crystal	symmetry	functional	calculated smallest direct band-gap energy Eg,dir [eV]
MgZn3Se4	#215	HSE06	2.69